DFT results

According to r2SCAN, Cl substituting for B (site 2 of 4) in B3Si in Imma (1 in 48) has a cell length a of 8.393 Å, a lattice constant b of 12.65 Å, a c of 6.241 Å, an average of the 6 shortest interatomic distances from the doping site of 2.463 Å and an atomic volume change ΔΩ/Ω_0 of 1.671 %.

At the r2SCAN level, Pt₅CuP in P4/mmm, No. 123 shows a cell length a of 3.870 Å and a c of 6.932 Å.